Calculated properties

Q: What does rev-vdW-DF2 give for Mo(110) with adsorbed BBr?
A: The d(B_ads–Mo_surf), shortest is 2.10 Å, the d(Br_ads–Mo_surf), shortest is 2.83 Å and the intra-adsorbate B–Br bond length is 1.99 Å.